Simulation summary

rev-vdW-DF2 on r²SCAN+rVV10 geometries gives one Se atom on a free-standing hexagonal BN monolayer with one N atom and its three nearest neighbours removed and the 6 atoms at the pore edge replaced by O (remark: r2SCAN+rVV10 missed the one such barrier measured; partly strain, at r2SCAN+rVV10's lattice constant) an energy at the permeation saddle point (free-atom limit taken as zero) of 1.03 eV and an E$_{TS}$ for crossing the sheet vs an adatom on the pristine sheet of 1.70 eV.